We ran HSE06 at r2SCAN's lattice on the carbon–hydrogen complex (C_i–H_i) in diamond cubic silicon (charge +1, Cs symmetry, local vibrational mode: the 3rd highest of 7, a bend or wag of H across its bond to C) and found that its harmonic wavenumber (64-site cell, one k-point) is 978 cm-1.
When the band of the Mo-O stretch of O bonded to Al and Mo (one mode per cell) at the reacting site before the step O-H* + O-MoF5* → (O)2MoF4* + HF (earlier: MoF6 binds at O-H and loses F as HF) on hydroxylated α-Al2O3(0001) slab bearing 15.3 bridging OH per square nanometer of surface (1.4 nm² cell) is calculated with r2SCAN+rVV10 (remark: such values missed their lab check in r2SCAN+rVV10), the harmonic wavenumber is 872 cm-1 and the harmonic wavenumber with D in place of H is 872 cm-1.